DFT results

clean Mo(110) surface, full inhibitor layer of 1-octanethiol (bound by OctSH → C8H17S* + ½ H2), lateral cell area 1.54 nm², 5.9 molecules per square nanometre by r²SCAN+rVV10 → mean length of the S-Mo bonds to the surface 2.52 Å, mean Bader charge of a molecule's largest adsorbed fragment -0.62 e, change in the cell's dipole moment from the uninhibited surface (positive if its positive end points outward) 1.79 e Å